DFT results

| Compound | Space group | Theory | Remark | Highest Γ-point phonon frequency [cm-1] |
|---|---|---|---|---|
| Bi4AlIn3 | P3m1 | RPBE | without LO-TO splitting | 253 |